Simulation summary

r2SCAN predicts that NbPt3Ru6Ta2 in C2/m (pressurized to 2 GPa) has a DOS near EF (about ±0.4 eV) of 0.674 states/eV per atom.
PBEsol+SOC gives ordered Sn0.25Ge1.75C in P3m1 (+1% strain applied along the [11-20] axis) a DOS near EF (about ±0.4 eV) of 0.157 states/eV per atom.
PBEsol+SOC gives Sn2GeSi9 in P3m1 (+2.4% uniaxial strain along [0001], other dimensions held) a DOS near EF (about ±0.4 eV) of 0.146 states/eV per atom.
rVV10 gives Ba2Sb in I4/mmm (remark: doubtful) a DOS near EF (about ±0.4 eV) of 0.698 states/eV per atom.